Simulation summary

Al(CH3)3Cl* → Al(CH3)3* + Cl*, Al/Cu-terminated θ-CuAl2(101) by RPBE//rev-vdW-DF2 (remark: this method puts whole depositions too far uphill) => energy change of the surface reaction, each species adsorbed on its own -0.15 eV
ring cleavage of surface-bound cyclo[CCCHCH(O)CH] to give the open-chain species CHCCCHCHO* on Ir(100) by optB88-vdW//rev-vdW-DF2 (remark: not checked against measurements) => energy change of the surface reaction, each species adsorbed on its own -0.36 eV
surface reaction Rh(acac)(CO)2(ads) → Rh(CO)2(ads) + acac(ads) on Rh(100), acac: acetylacetonate by RPBE//rev-vdW-DF2 (remark: this method puts whole depositions too far uphill) => energy change of the surface reaction, each species adsorbed on its own -0.12 eV
the reaction CH3CH2OH* → CH3CHOH* + H* on Ru(0001) precovered with 9.8 CO per nm², 1.02 nm² cell by RPBE//rev-vdW-DF2 (remark: not checked against measurements; includes a transfer of charge that depends on the cell, and is probably overstated) => energy change of the surface reaction, each species adsorbed on its own -0.03 eV
α-cristobalite SiO2(101) surface with 4.9 single silanol groups/nm², reaction O-SiH2(NHtBu)* + iPrOH → O-SiH2(OiPr)* + tBuNH2 (co-reactant's ligand exchange; following O-H* + SiH2(NHtBu)2 → O-SiH2(NHtBu)* + tBuNH2; the grafted Si is bonded to one O of the surface), 1.63 nm² cell by RPBE//r²SCAN+rVV10 (remark: not checked against measurements; the by-product is still bonded) => pre-desorption reaction energy E_rxn (vs. separated reactants) 0.60 eV, desorption energy E_des of the gaseous product -0.98 eV
elementary step CH3NC(CH2)NCH3* → CH3NCNCH3* + CH2* over the Si termination of CoSi2(111) in the presence of preadsorbed chlorine (5.4 atoms/nm²), 1.12 nm² cell by RPBE//rev-vdW-DF2 (remark: not checked against measurements; the surface itself rearranges; the layer rearranges into a lower form than its reference; the layer has a lower arrangement that the search missed) => energy change of the surface reaction, each species adsorbed on its own -0.31 eV